Simulation summary

beta-Ga2O3 (C2/m), Fe on Ga's site next to S on O's site, charge 0, spin 5/2, on the O site with 3 Ga at a mean 1.91 Å and the Ga site with 6 O at a mean 2.00 Å, about C1 symmetry, nucleus: Ga with 4 O at 1.83 to 1.86 Å, 3.35 Å from the atom with the most spin; PBEsol on HSE06 geometries (remark: the isotropic part lacks core polarization); gallium-69 contact hyperfine constant: 10.9 MHz; axial hyperfine coupling constant b of ⁶⁹Ga (with A∥ = a + 2b): 0.83 MHz
zinc-blende GaAs (F-43m), interstitial Fe, charge +2, spin 2, about C3v symmetry, nucleus: Ga with 4 As at 2.43 to 2.54 Å and 1 Fe at 2.86 Å, 2.86 Å from the atom with the most spin, mean of 3 alike; DD-PBE0 on HSE06 geometries (remark: the isotropic part lacks core polarization); gallium-69 contact hyperfine constant: 1.78 MHz; axial hyperfine coupling constant b of ⁶⁹Ga (with A∥ = a + 2b): 2.50 MHz
sapphire (Al2O3), complex formed by Ga incorporated on the Al sublattice and F incorporated on the O sublattice, charge 0, spin 1/2, about C1 symmetry, nucleus: Ga with 5 O at 1.93 to 2.25 Å, part of the defect and with the most spin; HSE (remark: this charge is never the stable one; the isotropic part lacks core polarization); gallium-69 contact hyperfine constant: 7470 MHz; axial hyperfine coupling constant b of ⁶⁹Ga (with A∥ = a + 2b): 54.3 MHz
GaN, Ca incorporated on the Ga sublattice, charge +1, spin 1, about Cs symmetry, nucleus: Ga with 4 N at 1.92 to 1.96 Å, 1.96 Å from the atom with the most spin, mean of 4 alike; HSE (remark: the isotropic part lacks core polarization); gallium-69 contact hyperfine constant: -50.7 MHz; axial hyperfine coupling constant b of ⁶⁹Ga (with A∥ = a + 2b): 0.97 MHz
GaP, Cr incorporated on the Ga sublattice, charge -2, spin 5/2, about Td symmetry, nucleus: Ga with 4 P at 2.36 to 2.37 Å, 5.44 Å from the atom with the most spin, mean of 6 alike; r²SCAN on HSE06 geometries (remark: the isotropic part lacks core polarization; in a test radical the isotropic part was over 25% off the all-electron value); gallium-69 contact hyperfine constant: 1.42 MHz; axial hyperfine coupling constant b of ⁶⁹Ga (with A∥ = a + 2b): 0.09 MHz
α-quartz SiO2 (#154), complex formed by Cu at an interstitial site and Ga incorporated on the Si sublattice, charge +1, spin 1/2, about C1 symmetry, nucleus: Ga with 4 O at 1.74 to 1.91 Å, part of the defect, 2.8 Å from the atom with the most spin; PBEsol on HSE06 geometries (remark: the isotropic part lacks core polarization); gallium-69 contact hyperfine constant: -18.3 MHz; axial hyperfine coupling constant b of ⁶⁹Ga (with A∥ = a + 2b): 0.45 MHz